crystal & system & functional & remark & result \\
\hline
H-covered Si(001)-(2×1) with rebonded SB step edges, apart from the reacting sites & reaction Si2H6(g) → SiH3* + SiH3* (dissociative adsorption) at two neighbouring rebonded atoms at a step's foot (bare Si and bare Si), A = 4.73 nm² per surface cell & HSE06-D3(BJ)//r2SCAN+rVV10 & r2SCAN+rVV10 missed its lab check on barriers & surface reaction barrier from the adsorbed reactant, E_act 0.24 eV; transition-state energy relative to the separated reactants -0.35 eV; activation energy of the reverse reaction 2.60 eV; max(Ej − Ei) over all states i and later states j of the reaction path 0.24 eV \\
dried amorphous SiO2, with strained, exposed Si and 1.4 free OH per nm² & reaction O-H* + B2H6 → O-B2H5* + H2, 1.45 nm² cell & optB88-vdW//r2SCAN+rVV10 & r2SCAN+rVV10 missed its lab check on barriers; one patch of a glass that a learned potential made; other bonds change too; the slab has a lower form & ETS − EIS, with the adsorbed state as initial state (IS) 1.14 eV; transition-state energy relative to the separated reactants 0.62 eV \\